First-principles data

compound & symmetry & case & theory & remark & result \\
\hline
ordered Hf$_{0.5}$Zr$_{0.5}$O$_2$ & Pc & H$_{i}$–Ta$_{Hf}$, net spin 1 μB at charge +1 and 0 μB at charge 0, in a metastable form at charge +1 & DD-r2SCAN & one charge is never the lowest (negative U); a lower electronic state was found; the host also self-traps holes; such values missed their lab check & vertical emission energy for radiative capture of a hole by the defect in charge state 0 0.93 eV \\
beta-gallium oxide & - & V$_{Ga}$–S$_{O}$, on the Ga site with 4 O neighbours at a mean 1.84 Å and the O site with 3 Ga neighbours at a mean 1.87 Å, net spin 0 μB at charge +3 and 1 μB at charge +2 & HSE06 & it has rearranged away from the named sites; the same atoms are lower as another defect; one charge is never the lowest (negative U); the host also self-traps holes; such energies were too low in their lab check & vertical emission energy for radiative capture of a hole by the defect in charge state +2 1.74 eV \\
monoclinic HfO2 & P21/c & vacancy of O next to a vacancy of O, on the O site with 4 Hf neighbours at a mean 2.20 Å and the O site with 4 Hf neighbours at a mean 2.20 Å, net spin 1 μB at charge -1 and 0 μB at charge -2 & HISS & the spin is unsure; the host also self-traps holes; such values missed their lab check & vertical emission energy for radiative capture of a hole by the defect in charge state -2 5.39 eV \\
magnesium oxide & - & Re$_{Mg}$, net spin 2 μB at charge +3 and 3 μB at charge +2 & HSE06 & such energies were too low in their lab check & vertical emission energy for radiative capture of an electron by the defect in charge state +3 4.25 eV; vertical photoionisation energy for hole release from charge state +3 2.29 eV \\
alpha-quartz silica & P3$_2$21 & As$_{Si}$–Al$_{Si}$, net spin 1 μB at charge -1 and 0 μB at charge -2 & DD-r2SCAN & one charge is never the lowest (negative U); the pair isn't bound at some charges; such values missed their lab check & vertical emission energy for radiative capture of an electron by the defect in charge state -1 1.23 eV; vertical photoionisation energy for electron release from charge state -2 5.05 eV; vertical emission energy for radiative capture of a hole by the defect in charge state -2 5.53 eV; vertical photoionisation energy for hole release from charge state -1 9.35 eV \\
gallium arsenide & - & Pd$_{Ga}$, net spin 2 μB at charge -1 and 1 μB at charge -2 & HSE06 & the spin is unsure; such energies were too low in their lab check & vertical emission energy for radiative capture of an electron by the defect in charge state -1 0.11 eV; vertical photoionisation energy for electron release from charge state -2 0.42 eV; vertical emission energy for radiative capture of a hole by the defect in charge state -2 0.93 eV; vertical photoionisation energy for hole release from charge state -1 1.24 eV \\
monoclinic IGZO & P2/m & F$_{i}$–Li$_{Zn}$, with its cations ordered, net spin 2 μB at charge 0 and 1 μB at charge -1 & r2SCAN & the same atoms are lower as another defect; such energies were too low in their lab check & vertical emission energy for radiative capture of an electron by the defect in charge state 0 0.87 eV; vertical photoionisation energy for hole release from charge state 0 0.92 eV \\
aluminum nitride & - & V$_{Al}$–Ga$_{Al}$, net spin 2 μB at charge -1 and 1 μB at charge -2 & r2SCAN & such energies were too low in their lab check & vertical emission energy for radiative capture of an electron by the defect in charge state -1 2.49 eV; vertical photoionisation energy for electron release from charge state -2 3.49 eV; vertical emission energy for radiative capture of a hole by the defect in charge state -2 1.42 eV; vertical photoionisation energy for hole release from charge state -1 2.42 eV \\
silicon & - & Cl$_{i}$–As$_{Si}$, net spin 1 μB at charge +1 and 0 μB at charge 0, in a metastable form at charge +1 & DD-r2SCAN & it has rearranged away from the named sites; one charge is never the lowest (negative U); such values missed their lab check & vertical emission energy for radiative capture of an electron by the defect in charge state +1 0.66 eV; vertical photoionisation energy for hole release from charge state +1 0.49 eV \\
alpha-alumina & - & V$_{O}$–C$_{Al}$, net spin 0 μB at charge +1 and 1 μB at charge 0, in a metastable form at charge 0 & HSE06 & one charge is never the lowest (negative U); such energies were too low in their lab check & vertical emission energy for radiative capture of an electron by the defect in charge state +1 1.75 eV; vertical photoionisation energy for electron release from charge state 0 4.98 eV; vertical emission energy for radiative capture of a hole by the defect in charge state 0 3.14 eV; vertical photoionisation energy for hole release from charge state +1 6.37 eV \\
3C-SiC & F-43m & Co on Si's site, net spin 3 μB at charge 0 and 4 μB at charge -1, in a metastable form at charge 0 & r2SCAN & a lower electronic state was found; the spin is unsure; such energies were too low in their lab check & vertical emission energy for radiative capture of an electron by the defect in charge state 0 0.45 eV; vertical photoionisation energy for electron release from charge state -1 1.09 eV; vertical emission energy for radiative capture of a hole by the defect in charge state -1 0.63 eV; vertical photoionisation energy for hole release from charge state 0 1.28 eV \\
wurtzite GaN & P63mc & As on N's site next to B on Ga's site, net spin 1 μB at charge +1 and 0 μB at charge 0 & HSE06 & such energies were too low in their lab check & vertical emission energy for radiative capture of an electron by the defect in charge state +1 1.87 eV; vertical photoionisation energy for electron release from charge state 0 3.11 eV; vertical emission energy for radiative capture of a hole by the defect in charge state 0 0.10 eV; vertical photoionisation energy for hole release from charge state +1 1.35 eV \\